## amorphous InGaZnO₄ with 6.9 OH/nm², band of the Ga-O stretch of OH bonded to Ga (the higher in wavenumber of 2 such; one mode per cell) at the reacting site after the step O-ZrCl3* + H2O → O-ZrCl2(OH)* + HCl (earlier: ZrCl4 binds at O-H and loses Cl as HCl), in-plane cell area of 1.2 nm²
PBEsol results
remark: not checked against measurements; one small patch, and a learned potential made the glass; other bonds also changed, which the equation doesn't show; the product may have lower forms
IR intensity per cell with the field normal to the surface: 2.6 km/mol

## 2×1-reconstructed (100) face of germanium with each row consisting of identically oriented OH–Ge–Ge–H dimers, band of the Ge-O stretch of O bonded to Ge and Hf (mixed with the Hf-O stretch of O bonded to Ge and Hf; one mode per cell) at the reacting site after the step O-H* + HfCl4 → O-HfCl3* + HCl, in-plane cell area of 1.3 nm²
r²SCAN+rVV10 results
remark: not checked against measurements; the product may have lower forms
IR intensity per cell with the field normal to the surface: 1.0 km/mol